Calculated properties

1. Ga₃Al₅N₇As (#156): DFT-LDA average DOS within approximately ±0.4 eV of the Fermi level 0.084 states/eV per atom
2. zinc-blende manganese monotelluride, +1.5% isotropic strain within the (111) plane: WC net magnetic moment μ 2.43 μ_B/atom
3. BaPdO₃ (#186), constrained to the CaPdO₃ lattice: MGGAC electron effective mass m* 1.22 m_0
4. LaEu₂Al₆Ge₆ (#162): PBEsol+U+SOC average DOS within approximately ±0.4 eV of the Fermi level 0.209 states/eV per atom, max. atomic spin moment ms 6.684 μB, max. abs. orbital moment on a single atom 0.041 μB
5. ZrGeSi4N8 (I-4): BEEF-vdW ΔEf -0.79 eV atom⁻¹
6. IrNiCu₂ (#12), -2% isotropic strain within the (100) plane: r2SCAN meta-GGA average DOS within approximately ±0.2 eV of the Fermi level 0.804 states/eV per atom, Fermi velocity averaged over the Fermi surface 3.357 10⁵ m/s, average in-plane stress (tensile positive) -10.65 GPa
7. In₃GaSe₃S (#8), -2% isotropic strain within the (100) plane: HSE06+D3 first-shell Se bond distance (max.) 2.626 Å, lattice strain perpendicular to the (100) planes 1.269 %
8. Zr2Nb2Ta4SiGe3 (I4mm), -0.8% uniaxial strain along [001]: PET-OMAD-S (machine-learned potential) E_strained − E_unstrained 1.085 meV/atom, stress along the uniaxial loading direction (positive for tension) -2.419 GPa